Relaxed structures from a DFT study of Cu on Al's site at the Al core of the 90° Shockley partial in AlAs (F-43m)

They can include metastable forms and reference structures, such as a clean host or a free molecule. Learned potentials proposed many of the starting structures, and made any amorphous part.

The defect in the dipole's cell (Al287As288Cu), relaxed in r2SCAN:
576
Lattice="19.6482 -19.728 0.0167 22.0094 19.728 -0.0284 0 0 16.0645" pbc="T T T"
As 10.992 -10.274 0.022
As 17.982 -10.269 0.007
Al 20.306 -9.451 0.005
As 20.338 -6.987 0.009
As 27.228 -6.995 0.007
Al 22.658 -6.163 0.005
Al 29.537 -6.21 0.027
Al 8.613 -6.139 0.014
As 36.285 -3.79 -0.007
As 8.53 -3.689 0.017
As 22.784 -3.698 0.004
As 29.603 -3.741 0.022
Al 3.84 -2.863 0.003
Al 18.186 -2.864 -0.001
Al 25.105 -2.864 -0.004
Al 8.028 0.403 0.048
As 35.486 2.833 0.006
As 7.666 2.871 -0.002
As 21.178 2.873 -0.004
As 14.401 3.033 -0.008
Al 23.509 3.711 -0.005
Al 16.678 3.768 0.012
As 30.652 6.112 0.039
As 16.757 6.21 0.016
As 23.628 6.169 0.001
Al 12.162 7.006 -0.004
Al 19.051 7.008 0.008
Al 25.959 6.984 0.005
Al 32.992 6.967 0.003
As 12.158 9.444 0
As 25.998 9.447 0
As 19.072 9.461 0.01
Al 14.461 10.229 0.035
Al 21.371 10.288 -0.001
Al 28.325 10.271 0.01
As 21.333 12.75 -0.008
As 28.301 12.735 -0.006
Al 16.726 13.489 0
Al 23.642 13.574 -0.013
Al 30.634 3.631 0.1
As 14.434 12.676 0.079
Al 31.921 -3.015 0.233
Al 13.937 0.64 0.278
As 32.48 -0.607 0.746
Al 11.638 0.614 1.417
As 34.786 -0.612 1.747
As 12.267 -3.596 1.873
As 28.839 -0.47 1.946
Al 24.345 0.428 1.936
Al 39.356 0.435 1.948
As 10.97 2.951 1.943
As 22.037 19.312 1.944
As 16.999 -16.842 2.003
Al 19.317 -16.016 2.003
As 19.188 -13.559 2.009
As 26.073 -13.523 1.99
Al 14.486 -12.759 2.016
Al 21.502 -12.74 2.005
As 14.478 -10.277 2.01
As 21.457 -10.28 2.009
As 28.336 -10.258 2.006
Al 23.766 -9.457 2.007
Al 30.652 -9.512 2.018
Al 9.83 -9.407 2.033
Al 16.815 -9.443 2.015
As 30.643 -7.077 2.022
As 16.849 -6.971 2.018
As 23.788 -6.996 2.011
As 9.845 -6.918 2.02
Al 19.188 -6.156 2.016
Al 26.094 -6.181 2.01
Al 12.196 -6.071 1.959
As 5.041 -3.676 2.023
As 19.314 -3.691 2.018
As 26.188 -3.717 2.006
Al 35.154 -3.044 2.018
Al 21.655 -2.861 2.007
Al 28.495 -2.93 2.02
Al 7.369 -2.798 2.047
Al 14.696 -2.817 1.994
As 21.988 -0.408 1.984
Al 4.666 0.421 2.034
Al 17.528 0.409 2.039
As 4.24 2.866 1.992
As 17.764 2.87 2.015
As 24.683 2.877 1.994
Al 34.207 3.585 2.019
Al 20.062 3.705 2.015
Al 27.051 3.679 2.004
Al 6.502 3.757 1.956
Al 13.235 3.8 1.982
As 27.138 6.147 2.009
As 34.156 6.08 2.001
As 13.299 6.24 2.016
As 20.178 6.165 2.015
Al 8.715 7.031 1.969
Al 15.605 6.995 2.023
Al 22.485 6.999 2.012
Al 29.485 6.958 2.05
As 15.616 9.441 2.038
As 29.515 9.442 2.02
As 22.523 9.462 2.009
Al 17.911 10.258 2.019
Al 24.84 10.288 2.008
As 17.874 12.714 2.018
As 24.814 12.752 1.999
Al 20.164 13.553 2.001
Al 27.136 13.588 2.002
As 20.05 16.013 1.983
Al 22.341 16.854 1.975
Al 32.935 -6.301 2.128
As 7.028 -0.351 2.146
As 15.259 -0.421 2.066
As 31.767 2.782 2.155
As 32.893 -3.863 2.27
Al 31.074 0.414 2.478
As 11.815 -0.401 3.698
Al 11.206 -2.768 3.932
As 38.144 -0.418 3.905
Al 27.683 0.417 3.902
Al 35.759 0.419 3.881
As 20.453 -16.854 4.016
Al 22.755 -16.025 4.017
As 15.689 -13.564 4.019
As 22.637 -13.569 4.018
Al 18.019 -12.738 4.018
Al 24.935 -12.743 4.013
As 10.995 -10.284 4.032
As 17.983 -10.274 4.02
As 24.887 -10.29 4.018
Al 20.308 -9.455 4.019
Al 27.185 -9.483 4.014
Al 13.321 -9.408 4.016
As 20.338 -6.991 4.021
As 27.181 -7.043 4.021
As 13.34 -6.922 3.998
Al 29.497 -6.332 4.028
Al 22.656 -6.166 4.019
Al 15.696 -6.122 4.031
Al 8.688 -6.016 4.028
As 29.488 -3.913 4.012
As 36.291 -3.766 4.047
As 15.797 -3.655 4.045
As 22.773 -3.703 4.016
As 8.72 -3.501 4.028
Al 3.8 -2.878 4.015
Al 18.176 -2.85 4.031
Al 25.091 -2.876 4.01
As 3.449 -0.426 3.989
As 25.375 -0.418 3.983
Al 1.136 0.421 3.982
Al 20.898 0.421 4.037
As 28.205 2.839 4.035
As 14.327 2.866 3.973
As 21.202 2.874 4.019
As 35.468 2.86 4.005
As 7.568 3.019 3.991
Al 16.621 3.689 4.014
Al 23.529 3.709 4.009
Al 37.815 3.703 3.981
Al 9.866 3.803 3.954
As 16.722 6.15 4.027
As 9.858 6.247 3.968
As 23.646 6.173 4.014
Al 12.158 7.024 4.014
Al 19.024 6.973 4.02
Al 25.975 6.999 4.015
Al 32.994 6.955 4.017
As 19.055 9.431 4.022
As 12.151 9.463 4.023
As 26.023 9.471 4.012
Al 21.356 10.269 4.016
Al 28.355 10.315 4.019
As 21.318 12.729 4.009
As 28.364 12.8 4.004
Al 16.726 13.503 4.034
Al 23.625 13.556 4.003
As 23.504 16.014 3.988
Al 18.891 16.854 3.982
As 18.558 -0.408 4.093
Al 14.096 0.393 4.051
As 30.648 6.106 4.081
Al 14.466 10.214 4.052
As 14.451 12.651 4.094
Al 8.052 0.618 4.227
Al 30.62 3.625 4.151
Al 31.699 -3.039 4.272
As 31.18 -0.621 4.806
Al 10.365 0.616 5.343
As 28.865 -0.616 5.782
As 34.817 -0.477 5.921
Al 39.32 0.423 5.933
As 10.981 2.943 5.933
As 16.974 -16.851 6.023
Al 19.299 -16.025 6.029
As 19.177 -13.565 6.031
As 26.069 -13.525 6.037
Al 14.522 -12.722 6.03
Al 21.493 -12.748 6.032
As 14.495 -10.252 6.023
As 21.448 -10.287 6.032
As 28.337 -10.261 6.021
Al 23.756 -9.467 6.03
Al 30.647 -9.493 6.046
Al 9.831 -9.413 6.038
Al 16.83 -9.436 6.03
As 16.863 -6.972 6.031
As 23.772 -7.009 6.031
As 9.844 -6.923 6.031
Al 19.199 -6.157 6.032
Al 26.079 -6.21 6.031
Al 12.19 -6.069 6.024
As 26.149 -3.757 6.027
As 5.012 -3.709 6.015
As 19.324 -3.697 6.035
As 12.249 -3.585 6.026
Al 28.459 -3.036 6.009
Al 21.663 -2.866 6.031
Al 35.131 -2.942 6.037
Al 7.327 -2.819 6.01
As 6.749 -0.421 6.049
Al 4.483 0.409 6.035
Al 24.325 0.439 6.017
As 4.224 2.87 6.015
As 17.738 2.865 6.03
As 24.666 2.886 6.028
Al 13.266 3.731 5.983
Al 20.051 3.692 6.024
Al 27.022 3.702 6.023
Al 34.285 3.696 6.049
Al 6.493 3.754 6.02
As 13.291 6.184 6.006
As 20.169 6.155 6.028
As 27.128 6.164 6.031
As 34.204 6.158 6.023
Al 8.715 7.022 5.98
Al 15.593 6.975 6.035
Al 22.48 6.987 6.022
As 22.517 9.449 6.022
As 29.511 9.456 6.034
Al 17.909 10.239 6.031
Al 24.835 10.273 6.019
As 17.879 12.691 6.03
As 24.802 12.735 6.009
Al 20.162 13.553 6.015
Al 27.122 13.564 6.004
As 20.044 16.018 5.995
Al 22.334 16.856 5.993
As 22.025 19.317 5.967
As 30.641 -7.054 6.056
Al 32.944 -6.294 6.113
Al 14.655 -2.794 6.071
As 21.999 -0.415 6.052
Al 17.354 0.418 6.091
Al 29.473 6.979 6.065
As 15.61 9.423 6.057
As 32.911 -3.852 6.198
As 14.973 -0.347 6.207
As 31.949 2.835 6.173
Al 32.6 0.457 6.485
As 10.205 -0.424 7.602
Al 10.839 -2.791 7.931
Al 27.927 0.421 7.919
Al 35.973 0.399 7.885
Al 9.882 3.79 7.933
As 20.46 -16.855 8.04
Al 22.765 -16.03 8.046
As 15.689 -13.558 8.042
As 22.648 -13.568 8.042
Al 18.017 -12.733 8.042
Al 24.943 -12.723 8.046
As 17.982 -10.27 8.042
As 24.906 -10.267 8.041
Al 20.306 -9.451 8.041
Al 27.21 -9.451 8.031
Al 13.325 -9.424 8.036
As 20.338 -6.988 8.044
As 27.227 -6.996 8.039
As 13.359 -6.948 8.02
Al 22.658 -6.164 8.041
Al 8.614 -6.141 8.04
Al 15.709 -6.139 8.043
As 36.283 -3.793 8.025
As 8.524 -3.686 8.028
As 22.784 -3.698 8.04
Al 3.821 -2.87 8.03
Al 18.187 -2.867 8.049
Al 25.105 -2.864 8.031
As 25.541 -0.416 7.961
As 38.279 -0.432 7.972
Al 1.13 0.416 8.041
Al 7.936 0.383 8.006
Al 20.841 0.42 8.044
As 35.485 2.832 8.04
As 7.645 2.86 7.984
As 21.173 2.87 8.042
As 28.238 2.859 8.008
As 14.393 3.009 8.02
Al 23.506 3.709 8.034
Al 37.814 3.709 8.016
Al 16.675 3.754 8.038
As 9.854 6.23 7.979
As 16.749 6.198 8.045
As 23.627 6.167 8.036
Al 12.161 6.996 8.009
Al 19.044 7 8.037
Al 25.958 6.983 8.039
Al 32.993 6.966 8.033
As 12.155 9.435 8.023
As 25.997 9.446 8.033
As 19.066 9.454 8.042
Al 21.366 10.281 8.03
Al 28.326 10.27 8.042
As 21.326 12.742 8.024
As 28.3 12.734 8.02
Al 16.723 13.486 8.032
Al 23.634 13.565 8.017
As 23.518 16.026 8.002
Al 18.892 16.831 8.008
As 10.993 -10.275 8.05
Al 29.537 -6.211 8.058
As 15.825 -3.678 8.052
As 29.603 -3.742 8.053
As 3.474 -0.418 8.096
As 18.5 -0.418 8.083
Al 30.635 3.631 8.131
As 30.653 6.112 8.07
Al 14.458 10.224 8.064
As 14.432 12.671 8.109
Al 31.922 -3.015 8.264
Al 13.92 0.616 8.288
As 32.481 -0.607 8.775
Al 11.557 0.652 9.313
As 34.785 -0.614 9.78
As 12.22 -3.552 9.924
As 10.976 2.986 9.931
As 16.996 -16.842 10.043
Al 19.314 -16.016 10.047
As 19.186 -13.559 10.047
As 26.096 -13.568 10.037
Al 21.5 -12.74 10.047
As 14.477 -10.279 10.047
As 21.458 -10.28 10.046
As 28.34 -10.27 10.033
Al 23.766 -9.456 10.048
Al 30.654 -9.516 10.045
As 23.79 -6.997 10.046
As 9.841 -6.926 10.046
Al 26.096 -6.184 10.044
Al 12.182 -6.047 9.998
As 5.03 -3.683 10.043
As 26.192 -3.72 10.038
Al 21.656 -2.865 10.045
Al 14.656 -2.813 10.043
As 28.844 -0.472 9.977
As 21.992 -0.412 10.033
Al 24.347 0.427 9.975
Al 39.343 0.434 9.998
As 4.282 2.864 10.032
As 24.682 2.875 10.03
Al 6.571 3.7 10.007
Al 27.051 3.678 10.037
Al 13.237 3.832 9.992
As 27.136 6.145 10.043
As 34.154 6.08 10.033
As 20.164 6.157 10.048
As 13.296 6.262 10.038
Al 8.727 7.016 9.995
Al 22.474 6.993 10.044
As 22.517 9.456 10.041
Al 24.834 10.282 10.039
As 24.809 12.747 10.028
Al 20.163 13.55 10.034
Al 27.132 13.579 10.028
As 20.049 16.01 10.018
Al 22.339 16.85 10.012
As 22.018 19.306 10.015
Al 14.484 -12.761 10.051
Al 9.83 -9.414 10.061
Al 16.815 -9.446 10.051
As 30.643 -7.081 10.051
As 16.851 -6.976 10.059
Al 19.19 -6.161 10.053
As 19.317 -3.697 10.062
Al 35.153 -3.046 10.051
Al 28.498 -2.932 10.052
Al 7.36 -2.834 10.063
Al 4.694 0.419 10.081
Al 17.406 0.408 10.12
As 17.727 2.863 10.059
Al 34.205 3.585 10.051
Al 20.038 3.695 10.053
Al 15.606 6.999 10.051
Al 29.484 6.955 10.081
As 15.616 9.443 10.068
As 29.514 9.438 10.051
Al 17.911 10.258 10.051
As 17.873 12.713 10.05
Al 32.934 -6.303 10.159
As 7.099 -0.374 10.172
As 15.076 -0.394 10.203
As 31.768 2.782 10.187
As 32.892 -3.865 10.301
Al 31.077 0.413 10.509
As 11.183 -0.304 11.639
As 38.132 -0.42 11.947
Al 27.691 0.416 11.932
Al 35.75 0.419 11.917
As 20.478 -16.852 12.049
Al 24.953 -12.759 12.048
Al 27.193 -9.492 12.045
Al 13.315 -9.401 12.046
As 13.331 -6.91 12.028
As 29.489 -3.916 12.044
As 22.78 -3.706 12.049
Al 25.096 -2.879 12.042
Al 11.057 -2.753 11.961
As 3.5 -0.426 12.04
As 25.387 -0.422 12.013
Al 1.168 0.424 12.025
As 7.719 2.919 12.025
As 14.253 2.905 12.019
As 35.464 2.86 12.039
Al 23.519 3.705 12.041
Al 37.81 3.702 12.015
Al 9.971 3.818 12.017
As 23.638 6.168 12.046
As 9.875 6.256 11.998
Al 25.968 6.991 12.048
Al 32.993 6.956 12.049
As 26.013 9.461 12.044
Al 21.354 10.268 12.049
As 21.321 12.73 12.041
As 28.343 12.778 12.035
Al 23.629 13.558 12.035
As 23.515 16.018 12.02
Al 18.891 16.854 12.016
Al 22.785 -16.029 12.051
As 15.686 -13.566 12.053
As 22.65 -13.573 12.051
Al 18.015 -12.74 12.052
As 10.992 -10.284 12.065
As 17.983 -10.278 12.053
As 24.896 -10.304 12.05
Al 20.307 -9.458 12.053
As 27.185 -7.052 12.052
As 20.342 -6.996 12.054
Al 29.5 -6.337 12.06
Al 22.658 -6.167 12.051
Al 8.667 -6.073 12.059
Al 15.69 -6.12 12.064
As 36.291 -3.766 12.08
As 15.778 -3.653 12.08
As 8.658 -3.582 12.052
Al 3.816 -2.88 12.05
Al 18.16 -2.856 12.066
As 18.515 -0.41 12.126
Al 20.87 0.418 12.067
Al 8.372 0.536 12.145
Al 13.736 0.48 12.113
As 28.208 2.838 12.067
As 21.187 2.87 12.051
Al 16.578 3.683 12.053
As 16.706 6.147 12.061
As 30.648 6.105 12.114
Al 12.168 7.041 12.05
Al 19.012 6.968 12.054
As 19.052 9.429 12.054
As 12.155 9.475 12.053
Al 14.471 10.22 12.084
Al 28.344 10.298 12.052
As 14.452 12.655 12.126
Al 16.727 13.505 12.067
Al 30.62 3.625 12.183
Al 31.7 -3.041 12.304
As 31.182 -0.622 12.837
Cu 10.652 0.64 13.696
As 28.868 -0.617 13.814
As 14.493 -10.252 14.049
Al 12.173 -6.044 14.044
As 12.195 -3.552 14.034
Al 28.462 -3.038 14.041
As 34.811 -0.478 13.955
As 7.014 -0.386 14.02
Al 4.657 0.422 14.016
Al 24.331 0.438 14.038
Al 39.325 0.424 13.962
As 4.285 2.871 14.033
As 10.985 2.95 14.015
Al 6.578 3.703 14.049
Al 8.736 7.016 14.021
As 24.809 12.743 14.043
Al 20.168 13.558 14.047
Al 27.132 13.573 14.043
As 20.052 16.022 14.027
Al 22.345 16.859 14.025
As 22.034 19.318 13.991
As 16.979 -16.85 14.051
Al 19.306 -16.026 14.053
As 19.179 -13.566 14.06
As 26.101 -13.564 14.053
Al 14.519 -12.721 14.061
Al 21.495 -12.749 14.058
As 21.45 -10.288 14.062
As 28.344 -10.267 14.055
Al 23.758 -9.466 14.054
Al 30.652 -9.493 14.083
Al 9.83 -9.417 14.074
Al 16.828 -9.438 14.059
As 30.642 -7.054 14.09
As 16.864 -6.976 14.056
As 23.775 -7.01 14.061
As 9.838 -6.931 14.068
Al 32.945 -6.293 14.147
Al 19.199 -6.161 14.06
Al 26.082 -6.213 14.061
As 26.152 -3.76 14.059
As 5.033 -3.692 14.054
As 19.327 -3.703 14.058
Al 21.664 -2.869 14.058
Al 35.13 -2.942 14.07
Al 7.362 -2.835 14.055
Al 14.604 -2.782 14.089
As 22.008 -0.42 14.06
Al 17.268 0.426 14.091
As 17.712 2.865 14.058
As 24.667 2.885 14.054
Al 20.034 3.69 14.052
Al 27.022 3.701 14.052
Al 34.282 3.697 14.082
Al 13.228 3.783 14.052
As 13.298 6.227 14.052
As 20.162 6.154 14.059
As 27.127 6.162 14.062
As 34.202 6.159 14.056
Al 15.599 6.992 14.075
Al 22.475 6.987 14.053
Al 29.472 6.977 14.098
As 15.616 9.438 14.091
As 22.518 9.452 14.055
As 29.508 9.453 14.067
Al 17.915 10.248 14.064
Al 24.836 10.277 14.052
As 17.885 12.698 14.062
As 32.911 -3.852 14.232
As 14.833 -0.32 14.186
As 31.947 2.835 14.206
Al 32.596 0.457 14.52
As 10.273 -0.427 15.787
Al 27.926 0.421 15.95
Al 35.972 0.4 15.914
Al 24.948 -12.721 16.046
As 13.357 -6.947 16.031
As 15.823 -3.676 16.048
Al 10.841 -2.779 16.004
As 18.52 -0.417 16.037
As 25.54 -0.416 15.989
As 38.279 -0.431 15.997
Al 1.18 0.419 16.035
Al 20.853 0.422 16.039
As 28.238 2.859 16.039
Al 37.815 3.71 16.044
Al 9.911 3.8 15.997
As 9.857 6.241 16.037
As 23.533 16.036 16.036
Al 18.894 16.833 16.038
As 20.471 -16.856 16.056
Al 22.776 -16.032 16.056
As 15.689 -13.557 16.071
As 22.654 -13.569 16.061
Al 18.018 -12.733 16.071
As 24.908 -10.266 16.059
Al 27.212 -9.451 16.061
Al 13.324 -9.422 16.06
Al 15.706 -6.137 16.06
As 3.55 -0.404 16.055
